HSE06 gives interstitial Ti in cubic GaAs (charge +1, spin 3/2, about Td symmetry, nucleus: As with 4 Ga at 2.45 to 2.46 Å, 6.34 Å from the atom with the most spin, mean of 24 alike) (remark: the isotropic part lacks core polarization; in a test radical the isotropic part was over 25% off the all-electron value) a ⁷⁵As isotropic hfcc of 2.41 MHz and a ⁷⁵As dipolar hyperfine coupling A<sub>dip</sub> (A∥ = A<sub>iso</sub> + 2A_dip) of 0.23 MHz.